cubic Cu in Fm-3m, Cu-site Rh at the (111) ISF / r2SCAN (remark: this method missed its lab check) / change in fault energy per 1% of sites, estimated for a dilute random solid solution: 0.7 mJ/m²
a single Ru adatom on bare GaAs(110) / r2SCAN+rVV10 (remark: functionals disagree on its spin) / nearest Ga neighbor distance in the transition-state geometry of the most favorable hop: 2.40 Å / transition-state height above the clean surface's topmost atom, for the lowest-barrier hop: -0.28 Å / q_Bader(TS), lowest-barrier hop: 0.00 e / abs(μ_spin) on the adatom (Hirshfeld, easiest-hop saddle): 1.74 μ_B